At the r2SCAN+rVV10 level, monoclinic Bi₂VTe₅ (C2/m, no. 12) shows an atomic volume of 32.1 Å3/atom. According to DFT (r2SCAN), monoclinic FeIn₄Si₅ (C2/m, no. 12) has a calculated density of 5.22 g/cm3, a cohesive energy per atom of 3.78 eV/atom and a total DOS at the Fermi energy of 0.33 per eV per atom. At the DFT (r2SCAN) level, tetragonal Co₈Ge (I4/mmm, no. 139) shows a modulus of rigidity (G) of 85 GPa and a Young's modulus of 223 GPa. At the the RPA on formation and cohesion (on r2SCAN's orbitals) level, cubic RhIn₂ (Fm-3m, no. 225) shows an atomisation energy per atom within the random phase approximation (RPA) of 3.87 eV/atom. At the r2SCAN+U level, tetragonal spinel copper(II) ferrite shows a modulus of rigidity (G) of 67 GPa and a Young's modulus of 178 GPa. As measured, CuFe2O4 (phase not stated) has a Young's modulus of 150 GPa (298 K, approximate). According to hybrid DFT (HSE06), LN-type zinc metastannate has a calculated bandgap of 3.15 eV. Experiment gives it a band gap of 3.4 eV. According to r2SCAN+rVV10, cubic Rb₂HfTaTe₆ (Fm-3m, no. 225) has a modulus of rigidity (G) of 22 GPa and a Young's modulus of 58 GPa. At the r2SCAN+U level, LiMoO2 (R-3m) shows a modulus of rigidity (G) of 37 GPa and a Young's modulus of 98 GPa.